First-principles data

Ta4W5 (P-3m1), (10-10) surface, 7.8 Å film / EAM (force field) / surface energy 2.68 J/m²
NbZnGa (P4/nmm), (100) facet, slab thickness = 5.5 Å / optB88-vdW (remark: doubtful: it includes the strain energy of another functional's geometry) / surface energy 2.02 J/m²
TiNb₂Mo₃ (Cmm2), (010) facet, slab thickness = 11.3 Å / PET-MAD-S 1.6 (machine-learned potential) / surface energy 2.50 J/m²
Mg2Rh2Al (P4/mbm), (100) surface, 6.3 Å film / r2SCAN meta-GGA / surface energy 1.92 J/m²
SrAu2SnS4 (I222), (100) surface, 16.2 Å film / r2SCAN meta-GGA / surface energy 0.43 J/m²
Mg₂CuInS₄ (I-42m), (100) facet, slab thickness = 5.6 Å / HSE06 hybrid DFT / surface energy 1.03 J/m²
ScInSe₂ (R-3m), (11-20) facet, slab thickness = 7.7 Å / SevenNet-0 (machine-learned potential) / surface energy 0.41 J/m²
Fe₂Co (P-3m1), (10-10) facet, slab thickness = 10.3 Å / EAM (force field) / surface energy 1.94 J/m²
PdPb₂ (I4/mcm), (100) facet, slab thickness = 13.8 Å / GGA-PBEsol / surface energy 0.67 J/m²
Cu₂SiSe₄ (I-42m), (101) facet, slab thickness = 14.2 Å / PET-OMat-S (machine-learned potential) / surface energy 0.24 J/m²
BiAsSe (Pnma), (110) facet, slab thickness = 5.2 Å / GGA-PBEsol / surface energy 0.36 J/m²
Bi2S2Se (Immm), (010) surface, 5.5 Å film / HSE06 hybrid DFT / surface energy 0.10 J/m²
CeOsSi₃ (I4mm), (100) facet, slab thickness = 6.2 Å / mBEEF (remark: doubtful: it includes the strain energy of another functional's geometry) / surface energy 1.54 J/m²
Cs₄RhO₄ (I4/m), (100) facet, slab thickness = 8.6 Å / MACE-MPA-0 (machine-learned potential) (remark: not the ground state) / surface energy 0.29 J/m²
BaCaCuO3 (C2/m), (100) surface, 18.6 Å film / HSE06 hybrid DFT (remark: doubtful: it includes the strain energy of another functional's geometry) / surface energy 0.52 J/m²
NiZrP₂ (P4/nmm), (100) facet, slab thickness = 7.2 Å / r2SCAN meta-GGA / surface energy 1.67 J/m²